AuCe₂Si₃ (P6̄m2) | r²SCAN | mean Bader basin volume V_Bader of Ce: 20.9 Å^3 | mean Bader basin volume V_Bader of Au: 26.1 Å^3 | mean Bader basin volume V_Bader of Si: 20.1 Å^3
Er₅Si₃ (P6₃/mcm) | r²SCAN | Drude plasma energy ħΩ_p: 1.86 eV | Fermi velocity vF (rms): 2.56 ×10⁵ m/s | ρλ: 40.5 ×10⁻¹⁶ Ω m² | plasma frequency along the direction where it is lowest: 1.82 eV | largest intraband plasma frequency: 1.94 eV | ρλ along the most favorable axis: 33.7 ×10⁻¹⁶ Ω m²
α-dicesium molybdate (Pnma) | r²SCAN | Vzz at the Mo nucleus: 1.34 ×10²¹ V/m² | (Vxx − Vyy)/Vzz at the Mo site: 0.42 | abs(CQ) for Mo: 0.712 MHz | highest nuclear quadrupole resonance frequency of molybdenum: 0.207 MHz
Ba2PdTeO6 (C2/m) | r²SCAN | average partial charge on barium by Bader partitioning: 1.63 e | average partial charge on palladium by Bader partitioning: 1.01 e | average partial charge on tellurium by Bader partitioning: 3.34 e | average partial charge on oxygen by Bader partitioning: -1.27 e
Zn₄Ba₄N (I4/mmm) | r²SCAN | average partial charge on barium by Bader partitioning: 1.14 e | average partial charge on zinc by Bader partitioning: -0.72 e | average partial charge on nitrogen by Bader partitioning: -1.69 e
TlCsGeBr₂Cl₂ (I4mm) | r2SCAN+rVV10 | mean Bader basin volume V_Bader of Cs: 37.5 Å^3 | mean Bader basin volume V_Bader of Tl: 33.7 Å^3 | mean Bader basin volume V_Bader of Ge: 16.1 Å^3 | mean Bader basin volume V_Bader of Br: 42.0 Å^3 | mean Bader basin volume V_Bader of Cl: 28.1 Å^3
TiCuBaS₃ (Cmcm) | r²SCAN | average partial charge on barium by Bader partitioning: 1.47 e | average partial charge on copper by Bader partitioning: 0.47 e | average partial charge on titanium by Bader partitioning: 1.69 e | average partial charge on sulfur by Bader partitioning: -1.21 e
NiN2Se2 (C2/m) | r2SCAN+rVV10 | Vzz at the Ni nucleus: 1.32 ×10²¹ V/m² | (Vxx − Vyy)/Vzz at the Ni site: 0.08 | abs(CQ) for Ni: 5.15 MHz | highest nuclear quadrupole resonance frequency of nickel: 2.58 MHz | Vzz at the N nucleus: -11.4 ×10²¹ V/m² | (Vxx − Vyy)/Vzz at the N site: 0.01
Pd₂Mg₃La (P6/mmm) | r²SCAN | L*: 80 | CIELAB red-green coordinate a*: 5 | CIELAB b*: 13 | CIELAB chroma: 14
Hg6Ge2O7 (C2/m) | r²SCAN | ΔHf: -0.9 eV atom⁻¹
Bi₂PdBa (Cmcm) | r2SCAN+rVV10 | Drude plasma energy ħΩ_p: 3.45 eV | Fermi velocity vF (rms): 6.76 ×10⁵ m/s | ρλ: 29.3 ×10⁻¹⁶ Ω m² | plasma frequency along the direction where it is lowest: 2.22 eV | largest intraband plasma frequency: 4.30 eV | ρλ along the most favorable axis: 19.1 ×10⁻¹⁶ Ω m²
Al₅La₃S₁₂ (Ia3̄d) | r²SCAN | average partial charge on lanthanum by Bader partitioning: 1.97 e | average partial charge on aluminum by Bader partitioning: 2.36 e | average partial charge on sulfur by Bader partitioning: -1.48 e
PdMn₂I₆ (P3̄1m) | HSE | computed Eg: 1.6 eV
PbO₂ (lead(IV) oxide) (P2₁/m) | r2SCAN+rVV10 shifted to the HSE06 gap | computed blueshift of the absorption onset from the bandgap: 0.06 eV | direct-transition absorption onset at α = 10 × 10⁴ cm⁻¹: 3.09 eV | linear absorption coefficient (direct transitions, 589 nm): 0.00 per μm | ideal solar cell efficiency for a 0.5 μm thick absorber with direct absorption only: 14.6 %
AgPt₂Ca₆ (Immm) | r²SCAN | Drude plasma energy ħΩ_p: 2.79 eV | Fermi velocity vF (rms): 4.02 ×10⁵ m/s | ρλ: 26.7 ×10⁻¹⁶ Ω m² | plasma frequency along the direction where it is lowest: 2.68 eV | largest intraband plasma frequency: 2.96 eV | ρλ along the most favorable axis: 24.3 ×10⁻¹⁶ Ω m²
Al₂PtRh (P4/mmm) | r²SCAN | mean Bader basin volume V_Bader of Pt: 23.6 Å^3 | mean Bader basin volume V_Bader of Rh: 21.5 Å^3 | mean Bader basin volume V_Bader of Al: 5.1 Å^3